[harmonic transition-state theory on optB88-vdW//rev-vdW-DF2] the reaction Ru(dmbd)(CO)3* → Ru(CH3C(CH)C(CH2)CH3)(CO)3* + H* on Ru(10-15) precovered with 5.9 CO per nm², 1.69 nm² cell, dmbd: 2,3-dimethylbutadiene (remark: the same calculation in rev-vdW-DF2 missed its lab check on clean surfaces' barriers; any barrier to entering the layer is left out; may be too fast, as any rise to the separated fragments isn't counted): log10 of the reaction probability per collision from the gas (300 °C, if the layer doesn't block it) = 0.0
[harmonic transition-state theory on rev-vdW-DF2] reaction Rh(acac)(cod)* → Rh(cyclo[CH2CH2CHCHCH2CHCHCH])(acac)* + H* on Rh(211) precovered with 7.3 CO per nm², 1.78 nm² cell, acac: acetylacetonate, cod: 1,5-cyclooctadiene (remark: this method missed its lab check on clean surfaces' barriers; any barrier to entering the layer is left out; may be too fast, as any rise to the separated fragments isn't counted): log10 of the reaction probability per collision from the gas (300 °C, if the layer doesn't block it) = -1.0
[harmonic transition-state theory on RPBE//rev-vdW-DF2] Mo((CH3)3CN)2(N(CH3)2)2* → Mo((CH3)3CN)2(N(CH3)2)* + N(CH3)2* on Mo(321) at an H precoverage of 7.8 nm⁻², A = 1.67 nm² (remark: the barrier may be far too high, as the path may not begin at the reactant's lowest pose; the saddle has no imaginary mode on a rigid slab; may be too fast, as any rise to the separated fragments isn't counted): log10 of the reaction probability per collision from the gas (300 °C, if the layer doesn't block it) = -20.2
[harmonic transition-state theory on optB88-vdW//rev-vdW-DF2] surface reaction SiH3Cl(ad) → SiH3(ad) + Cl(ad) on the Si termination of C54-TiSi2(111) in the presence of 15.4 preadsorbed F atoms per nm², A = 1.36 nm² (remark: the same calculation in rev-vdW-DF2 missed its lab check on clean surfaces' barriers; the layer has a lower arrangement that the search missed; the barrier may be too high, as the path starts above the reactants' lowest state; the surface itself rearranges; counts from the reactant's rearranged layer; the top may be too high, as its layer is in a higher form than the reactant's; may include a further rebuilding of the surface): log10 of the reaction probability per collision from the gas (300 °C, if the layer doesn't block it) = -17.8
[harmonic transition-state theory on r²SCAN+rVV10//rev-vdW-DF2] the reaction N2H4* → NH2NH* + H* on Ir(111) precovered with 2.5 Me-amd per nm², 1.61 nm² cell, Me-amd: N,N'-dimethylacetamidinate (remark: the same calculation in rev-vdW-DF2 missed its lab check on clean surfaces' barriers; any barrier to entering the layer is left out): log10 of the reaction probability per collision from the gas (300 °C, if the layer doesn't block it) = 0.0
[harmonic transition-state theory on RPBE//rev-vdW-DF2] reaction Ru(chd)(CO)3* → Ru(cyclo[CH2CHCHCHCHCH])(CO)3* + H* on Al-terminated RuAl(100) precovered with 14.9 Al per nm², 1.61 nm² cell, chd: 1,3-cyclohexadiene (remark: the layer is metastable; may be too fast, as any rise to the separated fragments isn't counted): log10 of the reaction probability per collision from the gas (300 °C) = -24.8
[harmonic transition-state theory on RPBE//rev-vdW-DF2] SiH3CH3_ad → CH3_ad + SiH3_ad on F-precovered TaSi2(10-12) (Si-term., 15.7 F_ad/nm²), A = 1.53 nm² (remark: the layer has a lower arrangement that the search missed; the barrier may be too high, as the path starts above the reactants' lowest state; the surface itself rearranges; counts from the reactant's rearranged layer; the top may be too high, as its layer is in a higher form than the reactant's; the search may have missed a lower arrangement of the layer; may include a further rebuilding of the surface): log10 of the reaction probability per collision from the gas (300 °C, if the layer doesn't block it) = -27.9
[harmonic transition-state theory on optB88-vdW//rev-vdW-DF2] WO2Cl2* → WO2Cl* + Cl* on Si-terminated tetragonal WSi2(112) with 14.5 preadsorbed Si atoms/nm², A = 1.24 nm² (remark: the same calculation in rev-vdW-DF2 missed its lab check on clean surfaces' barriers; the search may have missed a lower arrangement of the layer; may be too fast, as any rise to the separated fragments isn't counted): log10 of the reaction probability per collision from the gas (300 °C) = 0.0
[harmonic transition-state theory on rev-vdW-DF2] SiCl3–H bond-breaking step SiHCl3* → SiCl3* + H* on Si-terminated NbSi2(10-12) with 3.9 CH3O nm⁻² preadsorbed, A = 1.53 nm² (remark: this method missed its lab check on clean surfaces' barriers; the saddle is mainly another motion than the bond's breaking; may be too fast, as any rise to the separated fragments isn't counted): log10 of the reaction probability per collision from the gas (300 °C, if the layer doesn't block it) = -1.8
[harmonic transition-state theory on RPBE//rev-vdW-DF2] reaction Co(acac)2* → Co(acac)* + acac* on Co/Si-terminated CoSi(100) precovered with 1.9 acac per nm², 1.56 nm² cell, acac: acetylacetonate (remark: a lower path may have been missed; only an estimate, as no saddle converged; may be too fast, as any rise to the separated fragments isn't counted): log10 of the reaction probability per collision from the gas (300 °C, if the layer doesn't block it) = -38.1
[harmonic transition-state theory on optB88-vdW//rev-vdW-DF2] reaction IrF6* → IrF5* + F* on Si-terminated IrSi(011) (axes b < a < c) precovered with 3.8 N(CH3)2 per nm², A = 1.57 nm² (remark: the same calculation in rev-vdW-DF2 missed its lab check on clean surfaces' barriers; the layer rearranges into a higher form than its reference, and a lower one may exist; any barrier to entering the layer is left out; may be too fast, as any rise to the separated fragments isn't counted): log10 of the reaction probability per collision from the gas (300 °C, if the layer doesn't block it) = 0.0
[harmonic transition-state theory on rev-vdW-DF2] splitting of adsorbed Al(CH3)2Cl into adsorbed Al(CH3)2 and one chlorine adatom on the Al-terminated (001) face of theta-phase CuAl2 precovered with iodine at an areal density of 6.8 atoms/nm², A = 1.46 nm² (remark: this method missed its lab check on clean surfaces' barriers; the saddle has no imaginary mode on a rigid slab; the surface itself rearranges; any barrier to entering the layer is left out; may be too fast, as any rise to the separated fragments isn't counted): log10 of the reaction probability per collision from the gas (300 °C, if the layer doesn't block it) = -7.2
[harmonic transition-state theory on RPBE//rev-vdW-DF2] reaction Ni(CH2CHCH2)(Cp)* → Ni(Cp)* + CH2CHCH2* on Ni-terminated δ-Ni2Si(100) (axes b < a < c) precovered with 22.9 Ni per nm², A = 1.05 nm² (remark: the barrier may be too high, as the path starts above the reactants' lowest state; the program warned about an electronic state; no saddle was found on the path; may be too fast, as any rise to the separated fragments isn't counted): log10 of the reaction probability per collision from the gas (300 °C) = 0.0
[harmonic transition-state theory on optB88-vdW//rev-vdW-DF2] Si2Cl6* dissociation to 2 SiCl3* on NiSi2(111) (Si-terminated) with a preadsorbed CH2CHCH2 coverage of 5.2 nm⁻², A = 1.15 nm² (remark: the same calculation in rev-vdW-DF2 missed its lab check on clean surfaces' barriers; the layer has a lower arrangement that the search missed; the barrier may be too high, as the path starts above the reactants' lowest state; the surface itself rearranges; the layer rearranges into a higher form than its reference, and a lower one may exist; the search may have missed a lower arrangement of the layer; the barrier may be too low, as DFT didn't follow the whole path; may be too fast, as any rise to the separated fragments isn't counted): log10 of the reaction probability per collision from the gas (300 °C, if the layer doesn't block it) = -57.8
[harmonic transition-state theory on RPBE//rev-vdW-DF2] SiH3N(CH3)2* → N(CH3)2* + SiH3* on CoSi2(111) with Si termination and a CH2CHCH2 precoverage of 6.3 per nm², A = 1.12 nm² (remark: the barrier may be too high, as the path starts above the reactants' lowest state; the surface itself rearranges; the layer rearranges into a higher form than its reference, and a lower one may exist; the search may have missed a lower arrangement of the layer; the barrier may be too low, as DFT didn't follow the whole path; a lower path may have been missed; may be too fast, as any rise to the separated fragments isn't counted): log10 of the reaction probability per collision from the gas (300 °C, if the layer doesn't block it) = -86.8
[harmonic transition-state theory on rev-vdW-DF2] reaction Al(C2H5)3* → Al(C2H5)2* + C2H5* on Al-terminated γ-TiAl(110) precovered with 6.6 C2H5 per nm², A = 1.37 nm² (remark: this method missed its lab check on clean surfaces' barriers; the barrier may be too high, as the path starts above the reactants' lowest state; the saddle has no imaginary mode on a rigid slab; the surface itself rearranges; the layer rearranges into a higher form than its reference, and a lower one may exist; may include a further rebuilding of the surface; may be too fast, as any rise to the separated fragments isn't counted): log10 of the reaction probability per collision from the gas (300 °C, if the layer doesn't block it) = -31.0